Relaxed structures from a DFT study of the reaction SiH4(g) → SiH3* + H* (dissociative adsorption; SiH3 goes to the Ge atom and H to the B atom) at the two atoms of one dimer (bare Ge and bare B) on clean Ge(001)-2×1

They can include metastable forms and reference structures, such as a clean host or a free molecule. Learned potentials proposed many of the starting structures, and made any amorphous part.

A slab (BGe111H36Si, net moment 1 μB), relaxed in r2SCAN+rVV10 with the first 64 atoms held:
149
Lattice="16.001 0 0 0 16.001 0 0 0 25" pbc="T T F"
H 2 0.829 6
H 6 0.829 6
H 10.001 0.829 6
H 14.001 0.829 6
H 2 3.171 6
H 6 3.171 6
H 10.001 3.171 6
H 14.001 3.171 6
H 2 4.829 6
H 6 4.829 6
H 10.001 4.829 6
H 14.001 4.829 6
H 2 7.171 6
H 6 7.171 6
H 10.001 7.171 6
H 14.001 7.171 6
H 2 8.83 6
H 6 8.83 6
H 10.001 8.83 6
H 14.001 8.83 6
H 2 11.172 6
H 6 11.172 6
H 10.001 11.172 6
H 14.001 11.172 6
H 2 12.83 6
H 6 12.83 6
H 10.001 12.83 6
H 14.001 12.83 6
H 2 15.172 6
H 6 15.172 6
H 10.001 15.172 6
H 14.001 15.172 6
Ge 2 2 7
Ge 6 2 7
Ge 10.001 2 7
Ge 14.001 2 7
Ge 2 6 7
Ge 6 6 7
Ge 10.001 6 7
Ge 14.001 6 7
Ge 2 10.001 7
Ge 6 10.001 7
Ge 10.001 10.001 7
Ge 14.001 10.001 7
Ge 2 14.001 7
Ge 6 14.001 7
Ge 10.001 14.001 7
Ge 14.001 14.001 7
Ge 0 2 8.414
Ge 4 2 8.414
Ge 8.001 2 8.414
Ge 12.001 2 8.414
Ge 0 6 8.414
Ge 4 6 8.414
Ge 8.001 6 8.414
Ge 12.001 6 8.414
Ge 0 10.001 8.414
Ge 4 10.001 8.414
Ge 8.001 10.001 8.414
Ge 12.001 10.001 8.414
Ge 0 14.001 8.414
Ge 4 14.001 8.414
Ge 8.001 14.001 8.414
Ge 12.001 14.001 8.414
Ge 4.062 -0.001 9.823
Ge 7.989 0 9.828
Ge 12.059 0 9.825
Ge 15.982 0.002 9.829
Ge 4.012 4.002 9.829
Ge 7.932 3.999 9.821
Ge 12.024 3.996 9.813
Ge 15.929 4.006 9.831
Ge 4.064 8 9.828
Ge 7.972 8.003 9.813
Ge 12.057 8 9.817
Ge 15.994 8.001 9.82
Ge 4.026 11.996 9.834
Ge 7.944 12 9.827
Ge 12.025 12.004 9.817
Ge 15.94 11.999 9.827
Ge 2.03 0.001 11.144
Ge 1.962 4.002 11.147
Ge 9.98 3.965 11.113
Ge 2.033 8.003 11.149
Ge 10.015 8.011 11.118
Ge 1.973 12 11.145
Ge 9.987 12.011 11.133
Ge 10.033 15.998 11.155
Ge 14.021 0.008 11.337
Ge 5.971 4.002 11.341
Ge 13.956 4.019 11.348
Ge 6.03 8.001 11.34
Ge 14.031 8.01 11.31
Ge 13.969 12.002 11.334
Ge 6.028 15.995 11.329
Ge 5.987 11.982 11.352
Ge 9.925 5.979 12.442
Ge 1.992 2.001 12.536
Ge 9.993 1.997 12.538
Ge 1.981 6.002 12.538
Ge 2.004 10.003 12.541
Ge 9.983 10.012 12.496
Ge 1.999 14.001 12.531
Ge 9.999 13.996 12.538
Ge 5.992 1.994 12.791
Ge 13.985 2.014 12.8
Ge 5.997 6.006 12.81
Ge 13.968 6.044 12.805
Ge 6.039 9.979 12.834
Ge 13.994 9.99 12.787
Ge 6 13.995 12.794
Ge 13.996 14.003 12.794
Ge 11.787 6.216 14.039
Ge 3.905 1.87 14.13
Ge 11.893 1.928 14.14
Ge 0.077 2.13 14.129
Ge 8.079 2.105 14.125
Ge 0.065 5.88 14.14
Ge 8.128 5.855 14.09
Ge 3.898 6.131 14.136
Ge 11.881 9.807 14.086
Ge 3.922 9.865 14.138
Ge 8.173 10.048 14.141
Ge 0.081 10.129 14.129
Ge 8.084 13.847 14.131
Ge 0.085 13.871 14.124
Ge 3.909 14.128 14.128
Ge 11.908 14.107 14.135
Ge 0.98 0.001 14.914
Ge 3.002 3.999 14.918
Ge 10.944 4.067 14.942
Ge 0.982 8.004 14.925
Ge 3.014 11.995 14.915
Ge 11 11.959 14.926
Ge 8.982 15.978 14.908
B 11.207 8.04 15.053
Ge 8.956 7.924 15.176
Ge 11.369 0.01 15.736
Ge 0.609 3.999 15.744
Ge 8.566 3.996 15.722
Ge 0.62 12.002 15.74
Ge 8.62 11.963 15.725
Ge 3.37 15.999 15.742
Ge 3.368 8 15.753
H 11.97 7.639 15.948
Si 10.931 8.698 17.044
H 9.895 9.765 17.145
H 12.21 9.323 17.484
H 10.607 7.567 17.946

A slab (BGe111H36Si, net moment 1 μB), relaxed in r2SCAN+rVV10 with the first 64 atoms held:
149
Lattice="16.001 0 0 0 16.001 0 0 0 25" pbc="T T F"
H 2 0.829 6
H 6 0.829 6
H 10.001 0.829 6
H 14.001 0.829 6
H 2 3.171 6
H 6 3.171 6
H 10.001 3.171 6
H 14.001 3.171 6
H 2 4.829 6
H 6 4.829 6
H 10.001 4.829 6
H 14.001 4.829 6
H 2 7.171 6
H 6 7.171 6
H 10.001 7.171 6
H 14.001 7.171 6
H 2 8.83 6
H 6 8.83 6
H 10.001 8.83 6
H 14.001 8.83 6
H 2 11.172 6
H 6 11.172 6
H 10.001 11.172 6
H 14.001 11.172 6
H 2 12.83 6
H 6 12.83 6
H 10.001 12.83 6
H 14.001 12.83 6
H 2 15.172 6
H 6 15.172 6
H 10.001 15.172 6
H 14.001 15.172 6
Ge 2 2 7
Ge 6 2 7
Ge 10.001 2 7
Ge 14.001 2 7
Ge 2 6 7
Ge 6 6 7
Ge 10.001 6 7
Ge 14.001 6 7
Ge 2 10.001 7
Ge 6 10.001 7
Ge 10.001 10.001 7
Ge 14.001 10.001 7
Ge 2 14.001 7
Ge 6 14.001 7
Ge 10.001 14.001 7
Ge 14.001 14.001 7
Ge 0 2 8.414
Ge 4 2 8.414
Ge 8.001 2 8.414
Ge 12.001 2 8.414
Ge 0 6 8.414
Ge 4 6 8.414
Ge 8.001 6 8.414
Ge 12.001 6 8.414
Ge 0 10.001 8.414
Ge 4 10.001 8.414
Ge 8.001 10.001 8.414
Ge 12.001 10.001 8.414
Ge 0 14.001 8.414
Ge 4 14.001 8.414
Ge 8.001 14.001 8.414
Ge 12.001 14.001 8.414
Ge 4.059 0 9.824
Ge 7.987 0 9.83
Ge 12.059 0 9.827
Ge 15.982 0 9.828
Ge 4.018 4 9.827
Ge 7.939 4.001 9.825
Ge 12.024 3.996 9.817
Ge 15.941 4.003 9.828
Ge 4.064 8 9.825
Ge 7.98 8 9.822
Ge 12.054 8 9.822
Ge 15.992 8.001 9.82
Ge 4.021 12.001 9.824
Ge 7.938 12 9.825
Ge 12.025 12.004 9.816
Ge 15.941 11.998 9.827
Ge 2.027 0.001 11.148
Ge 1.974 4.001 11.146
Ge 9.983 3.979 11.128
Ge 2.032 8.001 11.143
Ge 10.021 8.002 11.141
Ge 1.977 12.003 11.142
Ge 9.982 12.025 11.124
Ge 10.032 0 11.156
Ge 6.025 -0.001 11.331
Ge 14.022 0 11.338
Ge 5.974 4.007 11.34
Ge 13.969 4.006 11.335
Ge 6.028 8 11.337
Ge 14.029 8.001 11.313
Ge 5.973 11.993 11.339
Ge 13.969 11.996 11.334
Ge 1.995 2 12.537
Ge 9.993 2 12.539
Ge 1.988 5.999 12.529
Ge 9.964 5.984 12.509
Ge 1.993 10.006 12.523
Ge 9.962 10.023 12.506
Ge 1.994 14.001 12.535
Ge 9.994 14.001 12.537
Ge 5.991 2 12.791
Ge 13.994 2.008 12.796
Ge 5.995 6.006 12.812
Ge 13.988 6.018 12.788
Ge 5.995 9.994 12.81
Ge 13.988 9.984 12.786
Ge 5.99 13.999 12.793
Ge 13.994 13.994 12.797
Ge 3.905 1.871 14.134
Ge 11.902 1.914 14.135
Ge 0.081 2.129 14.133
Ge 8.077 2.128 14.128
Ge 0.087 5.871 14.106
Ge 8.101 5.885 14.133
Ge 3.894 6.138 14.132
Ge 11.9 6.194 14.133
Ge 11.896 9.811 14.125
Ge 3.896 9.86 14.132
Ge 0.094 10.128 14.091
Ge 8.101 10.114 14.13
Ge 0.082 13.865 14.133
Ge 8.079 13.869 14.127
Ge 3.901 14.126 14.133
Ge 11.902 14.09 14.135
B 11.052 8.003 14.651
Ge 8.982 -0.001 14.903
Ge 3.002 4.004 14.91
Ge 10.963 4.06 14.925
Ge 10.964 11.943 14.925
Ge 2.999 11.992 14.913
Ge 0.981 15.998 14.922
Ge 0.946 8.002 14.984
Ge 9.029 8 14.961
Ge 11.367 0.002 15.735
Ge 0.615 4.01 15.733
Ge 8.584 4.01 15.736
Ge 0.609 11.978 15.729
Ge 8.58 11.987 15.736
Ge 3.371 15.999 15.744
Ge 3.384 7.999 15.775
H 13.908 8.736 16.393
H 0.175 8.036 16.897
H 14.358 6.464 17.176
Si 14.715 7.893 17.301
H 14.624 8.363 18.703

A slab (BGe111H36Si, net moment 1 μB), relaxed in r2SCAN+rVV10 with the first 64 atoms held:
149
Lattice="16.001 0 0 0 16.001 0 0 0 25" pbc="T T F"
H 2 0.829 6
H 6 0.829 6
H 10.001 0.829 6
H 14.001 0.829 6
H 2 3.171 6
H 6 3.171 6
H 10.001 3.171 6
H 14.001 3.171 6
H 2 4.829 6
H 6 4.829 6
H 10.001 4.829 6
H 14.001 4.829 6
H 2 7.171 6
H 6 7.171 6
H 10.001 7.171 6
H 14.001 7.171 6
H 2 8.83 6
H 6 8.83 6
H 10.001 8.83 6
H 14.001 8.83 6
H 2 11.172 6
H 6 11.172 6
H 10.001 11.172 6
H 14.001 11.172 6
H 2 12.83 6
H 6 12.83 6
H 10.001 12.83 6
H 14.001 12.83 6
H 2 15.172 6
H 6 15.172 6
H 10.001 15.172 6
H 14.001 15.172 6
Ge 2 2 7
Ge 6 2 7
Ge 10.001 2 7
Ge 14.001 2 7
Ge 2 6 7
Ge 6 6 7
Ge 10.001 6 7
Ge 14.001 6 7
Ge 2 10.001 7
Ge 6 10.001 7
Ge 10.001 10.001 7
Ge 14.001 10.001 7
Ge 2 14.001 7
Ge 6 14.001 7
Ge 10.001 14.001 7
Ge 14.001 14.001 7
Ge 0 2 8.414
Ge 4 2 8.414
Ge 8.001 2 8.414
Ge 12.001 2 8.414
Ge 0 6 8.414
Ge 4 6 8.414
Ge 8.001 6 8.414
Ge 12.001 6 8.414
Ge 0 10.001 8.414
Ge 4 10.001 8.414
Ge 8.001 10.001 8.414
Ge 12.001 10.001 8.414
Ge 0 14.001 8.414
Ge 4 14.001 8.414
Ge 8.001 14.001 8.414
Ge 12.001 14.001 8.414
Ge 4.061 0 9.823
Ge 7.989 0 9.829
Ge 12.058 0 9.827
Ge 15.982 0 9.829
Ge 4.016 4.002 9.828
Ge 7.937 4.001 9.824
Ge 12.023 3.996 9.816
Ge 15.936 4.003 9.826
Ge 4.066 8 9.826
Ge 7.984 8.001 9.824
Ge 12.055 8 9.823
Ge 15.991 8.001 9.822
Ge 4.017 11.999 9.828
Ge 7.937 12.001 9.823
Ge 12.023 12.005 9.815
Ge 15.936 11.999 9.826
Ge 2.029 0.001 11.143
Ge 1.967 4.001 11.145
Ge 9.981 3.977 11.123
Ge 2.033 8.002 11.145
Ge 10.024 8.001 11.148
Ge 1.967 12 11.144
Ge 9.981 12.024 11.122
Ge 10.033 -0.001 11.159
Ge 6.026 0.001 11.329
Ge 14.02 0.001 11.337
Ge 5.974 4.009 11.339
Ge 13.966 4.006 11.334
Ge 6.031 8.002 11.337
Ge 14.029 8.001 11.315
Ge 5.973 11.994 11.339
Ge 13.966 11.997 11.334
Ge 1.995 2 12.535
Ge 9.993 2.001 12.536
Ge 1.993 6.001 12.534
Ge 9.97 5.976 12.511
Ge 1.993 10.001 12.536
Ge 9.97 10.027 12.509
Ge 1.995 14.002 12.531
Ge 9.995 13.997 12.539
Ge 5.994 2.002 12.79
Ge 13.991 2.008 12.794
Ge 6.004 6.007 12.812
Ge 13.988 6.017 12.79
Ge 6.005 9.996 12.81
Ge 13.987 9.987 12.787
Ge 5.994 14.002 12.789
Ge 13.992 13.995 12.796
Ge 3.908 1.873 14.129
Ge 11.899 1.918 14.133
Ge 0.08 2.129 14.128
Ge 8.079 2.129 14.127
Ge 0.077 5.872 14.125
Ge 8.106 5.882 14.135
Ge 3.906 6.132 14.131
Ge 11.904 6.2 14.137
Ge 11.901 9.812 14.132
Ge 3.908 9.871 14.131
Ge 0.075 10.128 14.125
Ge 8.106 10.118 14.133
Ge 0.082 13.87 14.126
Ge 8.078 13.868 14.126
Ge 3.906 14.131 14.127
Ge 11.901 14.089 14.139
B 11.058 8.006 14.655
Ge 0.979 0 14.914
Ge 3.008 4.003 14.915
Ge 10.969 4.069 14.934
Ge 0.974 8 14.914
Ge 9.038 8.001 14.943
Ge 10.966 11.942 14.936
Ge 3.008 12.001 14.914
Ge 8.981 15.999 14.899
Ge 3.37 0.001 15.741
Ge 11.363 0.005 15.732
Ge 0.616 4.001 15.739
Ge 8.582 4.009 15.741
Ge 3.363 8.002 15.742
Ge 0.616 12 15.739
Ge 8.574 11.991 15.744
H 10.848 10.069 17.669
H 8.624 9.144 17.869
H 10.558 7.764 18.356
Si 9.993 9.132 18.441
H 9.938 9.565 19.858
